DFT results

Compound, Space group, Functional, "Temperature derivative of the energy gap near 300 K at constant lattice parameters, from r2SCAN lattice dynamics [meV/K]"
MgAs2, I4122, r2SCAN, -0.369
orthorhombic Bi₂SiO₅, No. 36, r2SCAN, -0.608
chalcopyrite ZnSnP₂, No. 122, r2SCAN, -0.299
BaBe(PO₄)F, No. 9, r2SCAN, -1.620
karrooite (MgTi₂O₅), -, r2SCAN, -0.368
BeZnSi₂P₄, No. 82, r2SCAN, -0.286